Calculated properties

formula	method	distance to the nearest Rh atom (at its lowest site) [Å]	height above the clean surface's outermost atom (at its lowest site) [Å]	Bader charge (at its lowest site) [e]	magnitude of its Hirshfeld spin moment (at its lowest site) [μB]
isolated Mg adatom on Rh(110)	PBEsol	2.64	1.41	1.31	0.00